Calculated properties

Within WC, delta-WN (space group P-6m2) (remark: doubtful: it includes the strain energy of another functional's geometry) is found to have an energy difference ΔE with respect to the wurtzite phase of -55.62 meV atom⁻¹.
cubic MgO (space group F-43m) was studied in PBEsol (remark: doubtful: it includes the strain energy of another functional's geometry), where its energy difference ΔE with respect to the wurtzite phase equals 34.78 meV atom⁻¹.